At the PBEsol level, Zr3CN2 (Immm) shows a bulk modulus B of 258 GPa.
According to PET-OMAD-S (machine-learned potential), MoTa3SiP3 (Amm2, No. 38) has a bulk modulus B of 197 GPa.
At the PBEsol level, In3AsSb2 (P3m1, No. 156) shows a bulk modulus B of 46 GPa.
At the PBEsol level, the vanadium molybdenum nitride V4Mo2N3 (C2, No. 5) shows a bulk modulus B of 300 GPa.
According to PET-MAD-S 1.6 (machine-learned potential), PdZrGeSi (Pmn21, No. 31) has a bulk modulus B of 131 GPa.
According to PBEsol, intermetallic MgRhCuIn (Pmmm, No. 47) has a bulk modulus B of 123 GPa.
At the MACE-MPA-0+D3(BJ) (machine-learned potential) level, SnGeTiO6 (P312, No. 149) shows a bulk modulus B of 194 GPa.
At the PET-OMat-S (machine-learned potential) level, the yttrium rhodium nickel boride YRh2NiB (P4/mmm, No. 123) shows a bulk modulus B of 169 GPa.
At the r2SCAN level, intermetallic VAg4 (C2/m, No. 12) shows a bulk modulus B of 104 GPa.
According to PBEsol, Mg4CdZnS6 (P2/m) has a bulk modulus B of 82 GPa.
According to LDA, ordered Sr0.5Ca0.5F (R-3m, No. 166) has a bulk modulus B of 57 GPa.
At the PBEsol level, the lanthanum platinum selenide La2PtSe (R-3m, No. 166) shows a bulk modulus B of 71 GPa.